{"formula": "Hf0.5Zr0.5O2 on Si(001) with an interfacial SiO2 layer", "case": "O atom (bonded to 1 Si at 1.63 Å, 1 Hf at 2.17 Å and 1 Zr at 2.21 Å; 0.5 Å into the amorphous SiO2 from the SiO2/Hf0.5Zr0.5O2 interface nearest the channel's upper face) in a stack", "xc": "PBEsol ΔSCF on HSE06 geometries", "remark": "atoms' shifts narrowly missed their lab check; one small model of the interface; a final state kept from drawing electrons into an empty level", "core-level O 1s binding-energy shift (relative to the mean line inside the amorphous SiO2 on the channel's upper face) [eV]": -0.66, "initial-state part of the O 1s shift (relative to the mean line inside the amorphous SiO2 on the channel's upper face) [eV]": -0.01, "final-state (screening) part of the O 1s shift (relative to the mean line inside the amorphous SiO2 on the channel's upper face) [eV]": -0.65}
{"formula": "InGaZnO4 (amorphous, low density, 5.24 g/cm³)", "case": "O atom (of a hydroxyl; neighbours Zn at 2.15 Å (which has 5 O), In at 2.21 Å (6 O), In at 2.31 Å (5 O); H at 0.967 Å; 0.97 Å from the defect) at interstitial H (charge -1; as a hydroxyl; nearest metals Zn at 2.6 Å, In at 2.7 Å, In at 2.7 Å, Ga at 3.0 Å and Ga at 3.3 Å)", "xc": "r2SCAN ΔSCF", "remark": "a learned potential made the glass; metals trap two of the electrons, and in HSE06 such forms are almost never as stable as charge +1; includes a lasting rearrangement of the glass; without the cell's charged background, about 0.2 eV higher per unit of positive charge", "core-level O 1s binding-energy shift (relative to its element's mean in the defect-free film) [eV]": 1.45}
{"formula": "Cl–Si(100)(2×1) with one Si–Cl bond per dimer atom", "case": "O atom (in C2H4O; bonded to C, and to Si of the surface) of reacted MeCHO (inserted into a surface Si-Si bond), 0.85 nm⁻² coverage", "xc": "r2SCAN ΔSCF on r2SCAN+rVV10 geometries", "remark": "not checked against measurements; other products may be lower", "core-level O 1s binding-energy shift (relative to O bonded to C in gaseous MeCHO) [eV]": -1.28, "initial-state part of the O 1s shift (relative to O bonded to C in gaseous MeCHO) [eV]": 1.52, "final-state (screening) part of the O 1s shift (relative to O bonded to C in gaseous MeCHO) [eV]": -2.80}
{"formula": "In-Ga-Zn oxide (amorphous, 4:2:3 metal atomic ratio)", "case": "O atom (neighbours In at 2.06 Å (which has 5 O), In at 2.17 Å (6 O), Zn at 2.17 Å (5 O), In at 2.18 Å (6 O)), defect-free, melt-quenched sample 6", "xc": "r2SCAN ΔSCF", "remark": "not checked against measurements; a learned potential made the glass", "core-level O 1s binding-energy shift (relative to its element's mean in the defect-free film) [eV]": -0.14}
{"formula": "amorphous HfO2 film with TiN(001) top and bottom electrodes and 5.2 × 10¹⁴ cm⁻² of extra oxygen", "case": "O atom (bonded to 3 Hf at 2.13 to 2.18 Å and 1 La at 3.04 Å; bonded to the added La; 4.8 Å into the amorphous HfO2 from the electrode's outer plane) at La on Hf's site (2.9 Å into the amorphous HfO2 from the electrode's outer plane) in a stack", "xc": "PBEsol ΔSCF on r2SCAN geometries", "remark": "atoms' shifts narrowly missed their lab check; one small model of the interface; the stack has a lower, rebuilt form; includes a wider rearrangement of the stack; atoms move off their sites", "core-level O 1s binding-energy shift (relative to the same atom without the defect) [eV]": 0.56, "initial-state part of the O 1s shift (relative to the same atom without the defect) [eV]": 0.64, "final-state (screening) part of the O 1s shift (relative to the same atom without the defect) [eV]": -0.08}
{"formula": "HfSiO4 on (001)-oriented Si", "case": "O atom (bonded to 2 Si at 1.63 to 1.64 Å with an angle of 145°; 4.1 Å from the defect's centre; 0.1 Å into the Si from the interface) at a Si dangling bond (backed by three Si) (charge +1; 1.0 Å into the Si from the interface) in a stack", "xc": "PBEsol ΔSCF on HSE06 geometries", "remark": "atoms' shifts narrowly missed their lab check; one small model of the interface; a final state kept from drawing electrons into an empty level", "core-level O 1s binding-energy shift (relative to the same atom without the defect) [eV]": 0.33, "initial-state part of the O 1s shift (relative to the same atom without the defect) [eV]": 0.36, "final-state (screening) part of the O 1s shift (relative to the same atom without the defect) [eV]": -0.03}
{"formula": "Al2O3/In0.5Ga0.5As(001) with the substrate ending in a cation plane", "case": "O atom (bonded to 3 Al at 1.78 to 1.91 Å; 2.8 Å from the defect's centre; 4.1 Å into the amorphous Al2O3 from the interface) at an O vacancy (charge +2; 5.8 Å into the amorphous Al2O3 from the interface) in a stack", "xc": "PBEsol ΔSCF on HSE06 geometries", "remark": "atoms' shifts narrowly missed their lab check; one small model of the interface; the alloy is an ordered stand-in; atoms move off their sites", "core-level O 1s binding-energy shift (relative to the same atom without the defect) [eV]": 0.18, "initial-state part of the O 1s shift (relative to the same atom without the defect) [eV]": 0.12, "final-state (screening) part of the O 1s shift (relative to the same atom without the defect) [eV]": 0.06}
{"formula": "In-Ga-Zn oxide (amorphous, 1:1:4 metal atomic ratio)", "case": "O atom (of a hydroxyl; neighbours Zn at 1.96 Å (which has 4 O), Zn at 2.01 Å (4 O), In at 2.36 Å (5 O); H at 0.980 Å; 0.98 Å from the defect) at interstitial H (charge +1; as a hydroxyl; nearest metals Zn at 2.3 Å, Zn at 2.4 Å, Zn at 2.5 Å, Zn at 2.6 Å and In at 2.7 Å)", "xc": "HSE06 ΔSCF on r2SCAN geometries", "remark": "a learned potential made the glass; without the cell's charged background, about 0.2 eV higher per unit of positive charge", "core-level O 1s binding-energy shift (relative to its element's mean in the defect-free film) [eV]": 1.99}
{"formula": "In2O3 (amorphous)", "case": "O atom (neighbours In at 2.04 Å (which has 4 O), In at 2.08 Å (6 O), In at 2.15 Å (5 O); 2.31 Å from the defect) at an O vacancy (charge 0; the missing O was bonded to 4 In; nearest metals In at 1.8 Å, In at 2.0 Å, In at 2.6 Å, In at 3.0 Å and In at 3.7 Å)", "xc": "r2SCAN ΔSCF", "remark": "not checked against measurements; a learned potential made the glass; it may ionize in a larger cell", "core-level O 1s binding-energy shift (relative to its element's mean in the defect-free film) [eV]": 0.33}
{"formula": "amorphous indium gallium oxide with an atomic In:Ga ratio of 3:1", "case": "O atom (neighbours Ga at 1.92 Å (which has 4 O), In at 2.07 Å (5 O), In at 2.24 Å (6 O)), defect-free, melt-quenched sample 3", "xc": "r2SCAN ΔSCF", "remark": "not checked against measurements; a learned potential made the glass", "core-level O 1s binding-energy shift (relative to its element's mean in the defect-free film) [eV]": 0.41}
{"formula": "a-Al2O3-coated a-SiO2", "case": "O atom (bonded to 2 Al at 1.71 to 1.76 Å with an angle of 128°; 3.6 Å from the defect's centre; 3.6 Å into the amorphous Al2O3 from the interface) at an O vacancy (charge -2; 4.4 Å into the amorphous Al2O3 from the interface) in a stack", "xc": "HSE06 ΔSCF", "remark": "atoms' shifts narrowly missed their lab check; one small model of the interface; includes a wider rearrangement of the stack", "core-level O 1s binding-energy shift (relative to the same atom without the defect) [eV]": -2.47}
{"formula": "amorphous indium zinc oxide with an atomic In:Zn ratio of 1:1", "case": "O atom (neighbours In at 2.11 Å (which has 5 O), In at 2.30 Å (6 O), In at 2.31 Å (6 O), Zn at 2.45 Å (5 O)), defect-free, melt-quenched sample 2", "xc": "LAK ΔSCF on r2SCAN geometries", "remark": "not checked against measurements; a learned potential made the glass", "core-level O 1s binding-energy shift (relative to its element's mean in the defect-free film) [eV]": -0.34}
{"formula": "clean Mo(110)", "case": "O atom (in C10H14CuO4; bonded to C, and to Mo of the surface) of the adsorbed product of the step Cu(acac)2 → Cu(acac)* + acac*, 0.89 nm⁻² coverage", "xc": "r2SCAN ΔSCF on r2SCAN+rVV10 geometries", "remark": "not checked against measurements; the product may have lower forms", "core-level O 1s binding-energy shift (relative to O bonded to 2 H in gaseous H2O, after adding the adsorbate-free surface's work function) [eV]": -4.46, "initial-state part of the O 1s shift (relative to O bonded to 2 H in gaseous H2O, after adding the adsorbate-free surface's work function) [eV]": 0.94, "final-state (screening) part of the O 1s shift (relative to O bonded to 2 H in gaseous H2O, after adding the adsorbate-free surface's work function) [eV]": -5.40}
{"formula": "Al2O3 (amorphous) on MoS2 (monolayer)", "case": "O atom (bonded to 4 Al at 1.90 to 1.96 Å; 6.5 Å into the amorphous Al2O3 from the interface) in a stack", "xc": "PBEsol ΔSCF on HSE06+D3(BJ) geometries", "remark": "atoms' shifts narrowly missed their lab check; one small model of the interface", "core-level O 1s binding-energy shift (relative to the mean line inside the amorphous Al2O3) [eV]": 0.51, "initial-state part of the O 1s shift (relative to the mean line inside the amorphous Al2O3) [eV]": 0.57, "final-state (screening) part of the O 1s shift (relative to the mean line inside the amorphous Al2O3) [eV]": -0.06}
{"formula": "HfO2/SiO2 (both amorphous) between (001)-oriented TiN electrodes with O added at an areal density of 1.7 nm⁻²", "case": "O atom (bonded to 2 Si at 1.60 to 1.63 Å with an angle of 148°; 4.4 Å into the amorphous SiO2 from the electrode's outer plane) in a stack", "xc": "LAK ΔSCF on r2SCAN geometries", "remark": "atoms' shifts narrowly missed their lab check; one small model of the interface; the shift's zero is unsure by a few tenths of an eV; includes this model's interface dipole", "core-level O 1s binding-energy shift (relative to the mean line 3 to 5.5 Å from the metal in the amorphous HfO2) [eV]": 1.89}
{"formula": "bare m-HfO2(-111) surface", "case": "O atom (bonded to C, and to Hf of the surface) of intact adsorbed hexafluoroacetylacetone (enol), 0.76 nm⁻² coverage", "xc": "PBEsol ΔSCF on r2SCAN+rVV10 geometries", "remark": "not checked against measurements; at best metastable, as a reacted form is lower", "core-level O 1s binding-energy shift (relative to O bonded to C in gaseous Hhfac) [eV]": -2.04}